Simulation summary

Task: estimate the r2SCAN+rVV10 result for PbHfO3 (110) (C2/m) (film thickness 3.7 Å) (remark: doubtful: it includes the strain energy of another functional's geometry).
Answer: surface energy 0.66 J m⁻²

Q: What does PBEsol+SOC give for damiaoite (PtIn2)?
A: The electronic density of states near the Fermi level (within about 0.4 eV) is 0.393 states/eV per atom.

Task: estimate the optB88-vdW result for Au3Ag2Zn2 (C2/m).
Answer: electronic density of states near the Fermi level (within about 0.2 eV) 0.253 states/eV per atom

Task: estimate the r²SCAN result for Na2AuCoO4 (Amm2) (remark: not the ground state).
Answer: ΔE_f -1.16 eV atom⁻¹

Q: What does r²SCAN give for a neutral Si vacancy (next to 2 Ir, 5 Ni and 6 Si) in IrNi3Si4 (R3) (32-atom cell)?
A: The mean outward displacement of first-shell atoms from the defect site is -0.019 Å and the maximum host-atom displacement Δr_max is 0.166 Å.

Task: estimate the HSE result for a neutral phosphorus monovacancy (next to 2 Ga and 2 In) in In2Ga3P4As (Cm) (30-atom supercell, referenced to the pure elements) (remark: doubtful: it includes the strain energy of another functional's geometry).
Answer: energy of formation 3.39 eV

Q: What does HSE12+SOC give for Sc3GeS2 (11-20) (P-3m1) (film thickness 5.6 Å)?
A: The electron work function is 3.73 eV.

Task: estimate the GGA-PBEsol result for K2Sr2Ge2O7 (P-3) (remark: doubtful).
Answer: harmonic mean of the directional hole effective masses 3.979 m₀

Task: estimate the r2SCAN+D3(BJ) result for a neutral native selenium interstitial in TaMo2S3Se3 (Cm) (27-atom simulation cell).
Answer: electronic density of states near the Fermi level (within about 0.4 eV) 0.213 states/eV per atom

Task: estimate the r2SCAN+SOC result for In5GaP2Sb4 (Cm).
Answer: electronic density of states near the Fermi level (within about 0.4 eV) 0.037 states/eV per atom

Q: What does HSE give for a zinc-on-cadmium substitution in BeCd2O3 (Cmc21) (site fraction 1/16)?
A: The energy of substitution is -0.85 eV.

Task: estimate the r2SCAN+rVV10 result for a manganese-on-germanium substitution in In2Ge2O7 (Fd-3m) (site fraction 1/8).
Answer: calculated width of the largest electronic gap close to E_F 2.062 eV and calculated HOMO-LUMO gap 2.062 eV
Experimentally, undoped In2Ge2O7 (C2/m) has a band gap of 4.43 eV.

Task: estimate the r²SCAN result for MgNi4O8 (R-3m).
Answer: highest spin magnetic moment among all atomic sites 1.677 Bohr magnetons

Q: What does r²SCAN give for a neutral gallium antisite on the phosphorus site (next to 3 Ga and 1 In) in In2Ga4P3Sb3 (P3m1) (48-atom supercell, referenced to the pure elements)?
A: The energy of formation is 1.39 eV.

Q: What does HSE give for the (11-20) surface of CaPtAs (P-6m2) (10.5 Å film) (remark: doubtful: it includes the strain energy of another functional's geometry)?
A: The surface energy is 1.03 J m⁻².

Q: What does HSE give for a neutral Sc vacancy in ScNi4Cu (F-43m) (24-atom cell)?
A: The electronic density of states near the Fermi level (within about 0.4 eV) is 0.635 states/eV per atom.